First-principles data

We ran HSE06 on the cubic zinc telluride (110) surface (10.9 Å thick film) and found that its CBM depth below vacuum is 3.22 eV. Experiment gives ZnTe (cubic, F-43m) an electron affinity of 3.5 eV.
When the neutral hydrogen interstitial ($\mathrm{H_{i}}$) in fcc aluminum (vs. pure elements, 27 atoms/cell) is calculated with PBE+D3(BJ) (remark: doubtful: it includes the strain energy of another functional's geometry), the formation enthalpy is 0.68 eV.
We ran PBEsol on PtAg3 [Pm-3m] and found that its density of states within about 0.2 eV of the Fermi energy is 0.296 states/eV per atom and its Fermi velocity averaged over the Fermi surface is 8.230 10⁵ m/s.
When Bi$_2$Sb$_6$SeS$_5$Te$_6$ [Pm] is calculated with LDA, the E$_{mix}$ (ref. BiSb$_3$Se$_3$Te$_3$ and BiSb$_3$S$_3$Te$_3$, both R3m) is -1.465 meV/atom.
We ran HSE06 on an isolated sheet of ordered InSe$_{0.5}$S$_{0.5}$ [R3m] (N = 4 layers) (remark: doubtful) and found that its ionization potential is 5.95 eV.
We ran rVV10 on an isolated sheet of VSnS$_4$ [C2/m] (layer count 1) (remark: doubtful: the cells may differ in a second way, such as a distortion that only some of them made, so their differences needn't come from the stated change) and found that its vacuum work function is 6.19 eV.
When the (001) surface of rutile TiO2 [P42/mnm] (8.9 Å film) is calculated with PET-MAD-S 1.6 (machine-learned potential), the surface energy per unit area is 1.40 J/m^2. In experiments on TiO2 (rutile, P42/mnm), the mean surface energy is 2.2 J/m² (calorimetry).
When the (11-20) surface of MgSnN2 [P3m1] (5.1 Å film) is calculated with LAK, the ionization potential is 5.35 eV.
When the Ni$_2$TlS$_2$ (101) surface [I4/mmm] (3.6 Å thick film) is calculated with LDA, the surface energy per unit area is 0.64 J/m^2.
We ran PBE on In$_5$GaAsN$_5$ [Cm] and found that its cell volume per atom is 17.1 Å³ per atom.
We ran PET-MAD-S 1.6+D3(BJ) (machine-learned potential) on Ba3SrF8 [Pm-3m] and found that its cell volume per atom is 18.7 Å³ per atom.
When the (0001) surface of WSn2 [P6222] (10.0 Å film) is calculated with PBEsol (remark: doubtful: it includes the strain energy of another functional's geometry), the surface energy per unit area is 1.15 J/m^2.
We ran PET-MAD-S 1.6 (machine-learned potential) on Ta$_2$NbC$_3$ [P-3m1] and found that its wavenumber of the lowest-lying optical phonon at the Brillouin zone centre (negative if imaginary) is 83.35 cm⁻¹.
We ran PET-OMAD-S (machine-learned potential) on ScTaB$_2$ [Pmn2$_1$] (remark: without LO-TO splitting) and found that its maximum zone-center phonon frequency (no LO-TO splitting) is 687 cm⁻¹.
When the CsFe$_2$As$_2$ (101) surface [I4/mmm] (3.6 Å thick film) is calculated with MACE-MPA-0 (machine-learned potential), the surface energy per unit area is 0.74 J/m^2.
We ran LDA on an isolated sheet of cadmium chloride [R-3m] (N = 4 layers) and found that its CBM depth below vacuum is 4.41 eV.
When MgCd$_4$ZnS$_6$ [Pm] is calculated with LDA, the average distance d$_{avg}$ from S to the 4 nearest atoms is 2.455 Å.
We ran PBE on ordered Cd$_{0.6}$Hg$_{0.4}$Te [R3m] and found that its compression modulus is 35 GPa.
We ran PBE on an indium dopant on a germanium site (InGe) in ordered CoGe$_{0.25}$Si$_{0.75}$ [R3] (1 in every 4 substituted) and found that its ΔE$_{sub}$ is 1.58 eV.
When the zirconium carbosulfide MAX phase (11-20) surface [P6$_3$/mmc] (3.4 Å thick film) is calculated with PBE, the average nearest-neighbour interatomic distance is 2.265 Å, the film thickness (nucleus to nucleus) is 2.908 Å and the minimum distance between any two atoms is 2.149 Å.
When LiZnPTe$_3$Se [P1] is calculated with PBEsol (remark: doubtful: the cells may differ in a second way, such as a distortion that only some of them made, so their differences needn't come from the stated change), the electron effective mass is 0.85 mₑ.
When a neutral tungsten monovacancy (VW) (next to 2 Mo and 6 W) in ordered W$_{0.5}$Mo$_{0.5}$ [C2/m] (24-atom host supercell, Mo-rich regime) is calculated with r²SCAN+SOC (remark: doubtful: it includes the strain energy of another functional's geometry), the formation enthalpy is 3.53 eV.
When BaAl2Si2 [Pnma] is calculated with PBE, the density of states within about 0.4 eV of the Fermi energy is 0.134 states/eV per atom.
We ran optB88-vdW on platinum on a lattice site (PtPd) in palladium [Fm-3m] (1 in every 27 substituted) (remark: doubtful: it includes the strain energy of another functional's geometry) and found that its ΔE$_{sub}$ is -0.10 eV.